According to LAK on r2SCAN geometries, an In atom (bonded to 5 O; to 6 O without the defect; 2.54 Å from the defect) at an O vacancy holding one H (charge +1; as H on metal; the missing O was bonded to 2 In, 1 Ga and 1 Zn; nearest metals Ga at 2.0 Å, In at 2.0 Å, In at 2.5 Å, Zn at 2.8 Å and Zn at 3.5 Å) in low-density amorphous InGaZnO4 (4.75 g/cm³) (remark: such values missed their lab check, which had only other elements; a learned potential made the glass) has a ¹¹⁵In quadrupolar coupling constant C_Q of 282 MHz.